Computed values

| Crystal | System | Functional | Remark | ¹¹⁵In quadrupolar coupling constant C_Q [MHz] |
|---|---|---|---|---|
| a-InGaZnO4 (low density, 5.24 g/cc) | In atom (bonded to 5 O; 2.91 Å from the defect) at an O vacancy holding two H (charge 0; as two H on metals; the missing O was bonded to 2 In and 1 Ga; nearest metals Ga at 1.8 Å, In at 2.3 Å, In at 2.4 Å, Ga at 3.2 Å and Ga at 3.4 Å) | HSE06 on r²SCAN geometries | such values missed their lab check, which had only other elements; a learned potential made the glass | 155 |